Calculated properties

Within PET-OMat-S (machine-learned potential), Zr$_{4}$RhPdP$_{2}$ (Pm) is found to have a Voigt–Reuss–Hill shear modulus of 55.27 GPa, an E$_{Hill}$ of 147.0 GPa, a Poisson's ratio (Voigt–Reuss–Hill average) of 0.330, a speed of sound (longitudinal, polycrystalline) of 5.462 km s⁻¹, a polycrystalline transverse sound velocity of 2.754 km s⁻¹ and a θ$_{D}$^el of 350.0 K.